DFT results

PBEsol predicts that aluminum arsenate in I-4 has a bulk modulus of 22 GPa. In the lab, AlAsO4 (trigonal, P3121) shows a bulk modulus of 36 GPa.